When Cu-site Fe in tetragonal SrCuIn₃ (I4mm, #107) (1 in 5) is calculated with GGA-PBEsol (remark: doubtful), the net spin moment of the cell is 2.088 μB.
We ran r2SCAN+D4 on a neutral F vacancy in orthorhombic CsNa₂H₂F (Immm, #71) (30-atom cell) and found that its net spin moment of the cell is 1 μB and its largest spin moment on one atom is 0.024 μB.
When V substituting for Ag in orthorhombic AgCNS (Pnnm) (1 in 8) is calculated with TASK, the net spin moment of the cell is 4 μB and the largest spin moment on one atom is 2.904 μB.
We ran r²SCAN on F-site O (site 2 of 5) in monoclinic K₂HTiF₇ (P2₁/m, #11) (1 in 28) and found that its net spin moment of the cell is 1 μB.